Calculated properties

formula	space group	case	theory	remark	result
a-SiO2 with an OH site density of 4.1 sites/nm²	-	reaction Ru(tmm)(CO)3 → Ru(tmm)(CO)2* + CO (Ru(tmm)(CO)3 = tricarbonyl(trimethylenemethane)ruthenium) at a full inhibitor layer of HCOOH (bound by HCOOH + OH* → CHO2* + H2O; 4.1 per nm²), A = 1.45 nm² per cell	HSE06-D3(BJ)//r2SCAN+rVV10	not checked against measurements; one patch of a glass that a learned potential made; the slab has a lower form	ΔE, separated reactants → adsorbed products 1.12 eV
RuCp2 adsorbed on W(110), with half a layer of O in threefold hollows (2×1)	-	non-dissociative adsorption, θ = 0.88 nm⁻²	r2SCAN+rVV10	not checked against measurements	electronic adsorption energy ΔE_ads, exothermic negative -0.76 eV
gaseous IrOCl2⁺	-	singlet, cation of: dichlorooxoiridium	r2SCAN-D4//ωB97X-D3(BJ)	-	electronic energy of the triplet state with respect to the singlet state 0.08 eV
SiH2 on Rh(111)	-	-	RPBE//rev-vdW-DF2	the same calculation in rev-vdW-DF2 missed its lab check; a bond is so stretched that an adsorbate may be little more than its pieces; some starts fell apart, so it may be short-lived	formation energy with SiH4(g) and H2(g) as reference states -1.16 eV
dissociative ionization of gaseous AlCl2(OH2) by electron impact to give AlCl2 + H2O⁺ + 2 e⁻	-	-	CCSD(T)//ωB97X-D3(BJ)	not checked against measurements	thermochemical threshold at 0 K 13.36 eV
gas-phase formation of Rh(C2H5)Cl2 and Zn(C2H5)Cl from RhCl3 and Zn(C2H5)2 via ligand exchange	-	-	PW6B95-D3(BJ)//ωB97X-D3(BJ)	not checked against measurements; a ground state's spin is unsure	enthalpy barrier at 298 K with respect to the free reactants on the singlet potential energy surface -32.0 kJ/mol
gaseous P(SiH3)⁻	-	anion of: (silyl)phosphorus	ωB97M-V//ωB97X-D3(BJ)	-	lowest-energy spin multiplicity 2
2H-MoTe2	P6_3/mmc, #194	Sb_Te defect	r2SCAN+rVV10 with HSE06 band edges	a further charge may be stable; this method missed its lab check	most positive stable charge 0.00 e; lowest stable charge state -1 e
Cu	Fm-3m	H trapped at a vacancy, H next to 5 Cu, including the vacancy's formation, H taken from H2 gas	r2SCAN+rVV10 on rescaled r2SCAN geometries	not checked against measurements	energy of solution ΔE_sol (ZPE not included) 1.38 eV; solution energy with zero-point vibrational energy (ZPVE) evaluated at the r2SCAN level 1.39 eV
Lu-Pd-In compound LuPdIn	P-62m, #189	r2SCAN-relaxed structure	PBEsol	-	a-axis ρ₀λ figure of merit in the constant-mean-free-path approximation 22.0 ×10⁻¹⁶ Ω m²; ρλ along the c axis at constant λ 9.23 ×10⁻¹⁶ Ω m²; ρλ product (constant mean free path, from the direction-averaged conductivity) 15.1 ×10⁻¹⁶ Ω m²
low-density amorphous InGaZnO4 (4.75 g/cm³)	-	O atom (bonded to 2 In, 1 Ga and 1 Zn; 3.03 Å from the defect) at an O vacancy holding one H (charge -1; as H on metal; the missing O was bonded to 2 In and 1 Ga; nearest metals Ga at 1.9 Å, In at 2.0 Å, In at 2.2 Å, Zn at 3.3 Å and Zn at 3.4 Å)	r2SCAN	such values missed their lab check; a learned potential made the glass; the structure isn't a minimum in HSE06; metals trap two of the electrons, and in HSE06 such forms are almost never as stable as charge +1	¹⁷O quadrupole coupling constant (C_Q) -1.92 MHz; EFG asymmetry parameter η 0.26
gaseous As(NH2)3⁺	-	doublet, cation of: triaminoarsine	ωB97X-D3(BJ)	-	As–N interatomic distance (central atom to ligand) 1.783 angstrom; nitrogen–arsenic–nitrogen angle 104 deg
amorphous multicomponent oxide with In, Ga and Zn cations in a mole ratio of 1:2:1	-	O atom (bonded to 2 In, 1 Ga and 1 Zn at 1.86 to 2.24 Å), quenched sample no. 2, free of defects	r2SCAN	such values missed their lab check; a learned potential made the glass; the sign means little, as η is near 1	¹⁷O quadrupole coupling constant (C_Q) -2.50 MHz; EFG asymmetry parameter η 0.98
amorphous In-Ga-Zn oxide (In:Ga:Zn = 3:1:2)	-	Zn atom (neighbours O at 1.92, 2.00, 2.10, 2.14 and 2.21 Å; nearest metal Ga at 2.97 Å), defect-free, quenched sample 1	LAK ΔSCF on r2SCAN geometries	not checked against measurements; a learned potential made the glass	Zn 2p BE shift vs. mean Zn BE of the defect-free film -0.37 eV
unsupported 4-cation-layer (101) slab cleaved from ferroelectric o-HfO2 (Pca21)	-	polar c axis, 36 Å² surface cell with 3 H2O adsorbed per face and 1 H⁺ moved from the P+ face to the P− face	r2SCAN+rVV10	not checked against measurements	E_surf (mean of both faces, relative to the crystal and free H2O at 0 K) -0.10 J m-2; E − E_ref (ref.: bulk monoclinic P21/c with isolated H2O at 0 K) -11.9 meV per cation; energy of the uncleaved crystal above the bulk monoclinic phase (space group P21/c) 44.8 meV per cation; reaction energy per cell of the bare film taking up H2O (negative when exothermic) -10.424 eV
gaseous Mo(EtCp)⁻	-	septet, anion of: (ethylcyclopentadienyl)molybdenum	r2SCAN-D4//ωB97X-D3(BJ)	-	electronic energy of the triplet relative to the septet 0.78 eV
c-Si	-	Se_Si-H_i pair, charge +1, C3v symmetry, local vibrational mode: the highest of 2, mainly a stretch of Si-H	r2SCAN	-	H→D isotope shift of the defect's harmonic vibrational frequency -555.3 1/cm; harmonic H/D frequency ratio with the defect's H replaced by D 1.394; change in harmonic wavenumber when one silicon-28 atom 1.51 Å from the defect's hydrogen is replaced by silicon-30 -1.9 1/cm
the gas-phase silylation Cu(P(CH3)3)(acac) + SiH4 → Cu(P(CH3)3)(SiH3) + Hacac	-	Hacac: acetylacetone (enol), acac: acetylacetonate	ωB97X-D3(BJ)	-	entropy of reaction at 298 K and 1 bar 29.1 J/(mol K); ΔZPVE from reactants to products 8.5 kJ/mol
AlN(10-10) slab with a single H adsorbed on every top-layer N and a single NH2 on every top-layer Al	-	band of the rock of CH3 bonded to Si (mixed with the antisymmetric Si-C stretch of CH3 bonded to Si; the 3rd highest in wavenumber of 3 such; 2 modes per cell) at the reacting site after the step N-H* + SiMe3(NMe2) → N-SiMe3* + HNMe2, in-plane cell area of 0.9 nm²	PBEsol	the product may have lower forms	intensity-weighted harmonic frequency ΣI_iω_i/ΣI_i 648 1/cm
dissociation of adsorbed C2H5 into CH3CH* and H* on Si-terminated C54 TiSi2(111)	-	-	rev-vdW-DF2	-	carbon-hydrogen distance in the activated complex (bond being broken) 1.73 angstrom; ν_imag of the transition state (magnitude, slab frozen) 808 1/cm; net QTAIM charge on the adsorbate in the transition state -1.18 e; ΔE_ZPE‡ for the forward reaction -0.15 eV
gaseous WF4(OH)⁻	-	triplet, anion of: tetrafluoro(hydroxo)tungsten	PBE0-D3(BJ)//ωB97X-D3(BJ)	the singlet is spin-contaminated, so the true gap may differ much; a ground state's spin is unsure	electronic energy of the singlet state with respect to the triplet state 0.15 eV
palladium silicide (Pd2Si)	P-62m, #189	unsupported Ø 0.56 nm nanowire with [0001] axial orientation, made, 6-atom Pd4Si2 repeat unit, axial transport at 300 K	RPBE on rescaled r2SCAN geometries	not checked against measurements; partly reconstructed from the ideal cut	ballistic conductance at E − EF = -0.2 eV 3.93 G₀; ballistic conductance at E − EF = -0.1 eV 4.00 G₀; ballistic conductance at E − EF = +0.1 eV 4.96 G₀; ballistic conductance at E − EF = +0.2 eV 5.02 G₀
wurtzite GaN	P63mc	vacancy of N, charge +3, atom: Ga with 3 N at 1.87 Å, 2.3 Å from the defect	r2SCAN	-	ground-state q_Bader(Ga) 1.49 e; Ga Bader charge variation ΔQ with respect to the perfect lattice -0.12 e
pristine Ru(0001)	-	Cl atom (in Cl3Mo; bonded to Mo, and to Ru of the surface; Cl-Mo 2.48 Å, Cl-surface Ru 2.52 Å) of the adsorbed product of the step MoCl4* → MoCl3* + Cl* (earlier: MoCl5 dissociates at its bond to Cl), θ = 0.99 nm⁻²	PBEsol ΔSCF on r2SCAN+rVV10 geometries	its lab check passed, but had no case like this; the product may have lower forms	Cl 2p3/2 binding energy (referenced to the Fermi level, calibrated to one measured line) 198.47 eV
gaseous TiCpCl	-	name: chloro(cyclopentadienyl)titanium	B2GP-PLYP-D3(BJ)//ωB97X-D3(BJ)	not checked against measurements	VIE 6.80 eV; adiabatic ionization potential 6.72 eV; EA (vertical) 0.46 eV
amorphous multicomponent oxide with In, Ga and Zn cations in a mole ratio of 1:3:2	-	In atom (bonded to 6 O at 2.13 to 2.24 Å), quenched sample no. 4, free of defects	r2SCAN with semicore states	such values missed their lab check, which had only other elements; a learned potential made the glass; the sign means little, as η is near 1	quadrupole coupling constant C_Q of ¹¹⁵In 148 MHz
xenon–rhenium neutral-atom pair in isolation	-	lowest electronic state found, relative to the separated-atom limit	scalar-relativistic CCSD(T)	not checked against measurements; lacks spin-orbit coupling, which matters here	two-body interaction energy at 2 Å separation 7.332 eV; two-body interaction energy at 2.2 Å separation 3.803 eV; two-body interaction energy at 2.4 Å separation 2.089 eV; two-body interaction energy at 2.6 Å separation 1.238 eV; two-body interaction energy at 2.8 Å separation 0.761 eV; two-body interaction energy at 3 Å separation 0.463 eV
amorphous multicomponent oxide with In, Ga and Zn cations in a mole ratio of 3:1:1	-	O atom (bonded to 3 In; 2.77 Å from the defect) at an O vacancy holding one H (charge +1; as H on metal; the missing O was bonded to 2 In, 1 Ga and 1 Zn; nearest metals Ga at 1.9 Å, In at 2.4 Å, In at 2.5 Å, Zn at 2.6 Å and In at 3.4 Å)	r2SCAN	such values missed their lab check; a learned potential made the glass	¹⁷O quadrupole coupling constant (C_Q) 4.91 MHz; EFG asymmetry parameter η 0.67
clean Ge(001)-2×1	-	reaction SiH2Cl2(g) → SiHCl2* + H* (dissociative adsorption) at neighbouring atoms of two dimers in one row (bare Ge and bare Ge), 2.56 nm² cell	r2SCAN+rVV10	-	zero-point vibrational contribution to the activation energy out of the adsorbed precursor state -0.06 eV; difference in zero-point energy between the transition state and the separated reactants -0.05 eV; zero-point vibrational contribution to ΔE_ads in the pre-reaction state 0.01 eV; difference in zero-point energy between the product and the separated reactants (product minus reactants) 0.00 eV
gas-phase ion-pair formation e⁻ + SiF2(OiPr) → SiF2⁻ + OiPr⁺ (rearranged) + e⁻	-	-	r2SCAN-D4//ωB97X-D3(BJ)	not checked against measurements	thermochemical threshold at 0 K 8.25 eV
interstitially incorporated Mo in amorphous Nb2O5	-	charge state +5, averaged over the lowest-energy site in each cell	r2SCAN	this method missed its lab check; a learned potential made the glass	NN distance around Mo 1.69 angstrom
gas-phase dissociative electron attachment e⁻ + SiH3(OEt) → SiH2(OEt) + H⁻	-	-	B2GP-PLYP-D3(BJ)//ωB97X-D3(BJ)	not checked against measurements	thermochemical threshold at 0 K 3.33 eV